Simulation summary

crystal & case & method & remark & F 1s binding energy shift relative to F bonded to Mo in gas-phase MoF$_6$ [eV] & initial-state contribution to the fluorine 1s chemical shift from fluorine bonded to molybdenum in MoF$_6$ vapour [eV] & F 1s BE shift due to final-state effects, referenced to F bound to Mo in MoF$_6$ vapor [eV] \\
\hline
bare rutile-phase TiO$_2$ (110) substrate & F atom (in F4Mo; bonded to Mo; F-Mo 1.91 Å) of reacted MoF6 (split into F4MoO (with O from the slab, on O and Ti) and 2 × F (on Ti)), coverage 0.87 × 10¹⁴ cm⁻² & r²SCAN ΔSCF on r²SCAN+rVV10 geometries & not checked against measurements; other products may be lower & -4.18 & -2.79 & -1.39 \\